First-principles data

Ge3C2 (Imm2, no. 44) by r²SCAN => formation energy per atom 0.46 eV per atom